Computed values

hydrogen transfer from cyclo[C(CH3)(SiH3)CHCHCHCH]* to the Si-terminated ZrSi2(021) surface (axes c < a < b), giving cyclo[C(CH3)(SiH2)CHCHCHCH]* + H* was studied in rev-vdW-DF2, where its Si-H separation at the saddle point for the dissociating bond equals 2.23 Å, its modulus of the imaginary harmonic frequency of the transition structure on a rigid slab equals 257 cm-1, its net Bader charge on the adsorbate in the activated complex equals -1.80 e and its zero-point energy correction to the forward activation energy equals -0.07 eV. SiH3Cl* → SiH2Cl* + H* on the Si-terminated Mo3Si(110) surface with 3.7 PF3/nm² preadsorbed (supercell area of 1.35 nm²) was studied in rev-vdW-DF2 (remark: the layer rearranges into a higher form than its reference, and a lower one may exist), where its Si-H separation at the saddle point for the dissociating bond equals 2.39 Å, its modulus of the imaginary harmonic frequency of the transition structure on a rigid slab equals 473 cm-1, its net Bader charge on the adsorbate in the activated complex equals -0.49 e and its zero-point energy correction to the forward activation energy equals -0.07 eV. Within rev-vdW-DF2, the decomposition of adsorbed SiH3CH3 to adsorbed SiH2CH3 and adsorbed H on silicon-terminated NiSi2(111) with 15.6 preadsorbed silicon atoms per square nanometer (supercell area of 1.15 nm²) is found to have a Si-H separation at the saddle point for the dissociating bond of 1.79 Å, a modulus of the imaginary harmonic frequency of the transition structure on a rigid slab of 525 cm-1, a net Bader charge on the adsorbate in the activated complex of -0.22 e and a zero-point energy correction to the forward activation energy of -0.09 eV. SiH3CH3* → SiH2CH3* + H* on the Si-terminated CoSi2(111) surface with 5.4 CH3/nm² preadsorbed (supercell area of 1.12 nm²) was studied in rev-vdW-DF2 (remark: the surface itself rearranges; DFT didn't follow the whole path), where its Si-H separation at the saddle point for the dissociating bond equals 1.54 Å, its modulus of the imaginary harmonic frequency of the transition structure on a rigid slab equals 17 cm-1, its net Bader charge on the adsorbate in the activated complex equals 0.00 e and its zero-point energy correction to the forward activation energy equals -0.02 eV. Within rev-vdW-DF2, SiH2(CH3)2(a) → SiH(CH3)2(a) + H(a) on the W(110) facet (remark: it probably has a faster way to split) is found to have a Si-H separation at the saddle point for the dissociating bond of 2.01 Å, a modulus of the imaginary harmonic frequency of the transition structure on a rigid slab of 446 cm-1, a net Bader charge on the adsorbate in the activated complex of -0.56 e and a zero-point energy correction to the forward activation energy of -0.04 eV. Within rev-vdW-DF2, the reaction Si3H8* → SiH3SiHSiH3* + H* on Si-terminated tetragonal MoSi2(112) precovered with 4.0 N(CH3)2 per nm² (1.24 nm² cell) is found to have a Si-H separation at the saddle point for the dissociating bond of 1.77 Å, a modulus of the imaginary harmonic frequency of the transition structure on a rigid slab of 409 cm-1, a net Bader charge on the adsorbate in the activated complex of -0.31 e and a zero-point energy correction to the forward activation energy of -0.09 eV.